Computed values

SevenNet-l3i5 (machine-learned potential) predicts that a neutral Pd-on-Mn antisite in MnPd2Ga in I4/mmm (32-atom cell, from the pure elements) has a formation energy of -0.11 eV. MACE-MPA-0 (machine-learned potential) predicts that P substituting for N (next to 3 Cr and 3 Ti) in CrTi2ZrN4 in R3m (1 in 16) has a substitution energy of 1.83 eV. PET-MAD-S 1.6 (machine-learned potential) gives the (001) surface of BaSiO3 in P212121 (18.7 Å film) a surface energy of 0.51 J/m². SevenNet-l3i5 (machine-learned potential) predicts that Ga₃Ni₄Mg in R3̄m, no. 166 (remark: without LO-TO splitting) has a highest zone-center phonon frequency of 269 cm⁻¹. HISS predicts that the (110) surface plane of Ni₄CoSc₅ in P4/mmm, no. 123 (6.6 Å film) (remark: doubtful: it includes the strain energy of another functional's geometry) has a surface energy of 1.63 J/m². TM predicts that Pb on the Sn site (site 3 of 3) in Sn₄AlAg₃Ca₂ in C222, no. 21 (1 in 12) (remark: doubtful: it includes the strain energy of another functional's geometry) has a substitution energy of 0.72 eV. DFT (LDA) predicts that the (010) surface plane of SnCsF₃ in Pnma, no. 62 (6.8 Å film) has an ionization potential of 4.74 eV. DFT (r2SCAN) predicts that GaInTi₄ in C2/m, no. 12 has a volume of 17.2 Å³ per atom. DFT (r2SCAN) gives ZnCaAs in C2/m, no. 12 a formation energy of -0.90 eV per atom. DFT (PBEsol) gives B substituting for Pt (site 1 of 3) in PtS in P42/m (1 in 16) (remark: doubtful: the moment doesn't fit the electron count, so bands are partly filled on this k-mesh) a calculated gap between filled and empty levels of 0.000 eV. r2SCAN+D3(BJ) gives N on the S site in SnTaS₂Se₂ in P3̄m1, no. 164 (1 in 8) a lattice constant a of 3.548 Å, a lattice constant c of 11.85 Å, a mean distance from the doped site to its 3 nearest neighbours of 2.131 Å and a change in volume per atom of -4.070 %. DFT (LDA) predicts that Au on the Co site in Heusler AlCo₂Ta (1 in 16) (remark: doubtful: it includes the strain energy of another functional's geometry) has a substitution energy of 1.75 eV. DFT (r2SCAN) predicts that Cd on the Cu site in GaCuPdY₃Mg₃ in P6̄, no. 174 (25% Cd) has a density of states within about 0.4 eV of the Fermi level of 0.654 states/eV per atom. DFT (LDA) gives AgCrTi₂ in P4/mmm, no. 123 (remark: doubtful: it includes the strain energy of another functional's geometry) a formation energy of -0.04 eV per atom. DFT (PBEsol) predicts that the (110) surface plane of SnIrMnTi in F4̄3m, no. 216 (4.4 Å film) (remark: doubtful) has a work function of 4.41 eV. hybrid DFT (HSE06) gives Zn substituting for Li (6-fold site) in NaLi2CoF6 in R3 (1 in 8) a calculated gap between filled and empty levels of 0.000 eV, a net spin moment of the cell of 15 μB and a largest spin moment on one atom of 3.303 μB.